Computed values

According to DFT (PBEsol), Al-site Cd (Cd(Al)) (11-fold site) in trigonal Pt2Al3 in P-3m1 (under -0.8% of biaxial strain in the (0001) plane, 1 in 27) has a density of states within about 0.4 eV of the Fermi energy of 0.195 states/eV per atom.